First-principles data

the RPA on the bulk modulus (on r²SCAN's orbitals) predicts that Ti3GaC2 in P63/mmc has a bulk modulus by the RPA of 169 GPa.